Calculated properties

K2PtTe (space group Cmcm) by HSE06 hybrid DFT => calculated VBM–CBM gap 0.63 eV
NaNiO2 (space group Cc, No. 9) by r²SCAN+U => calculated VBM–CBM gap 0.11 eV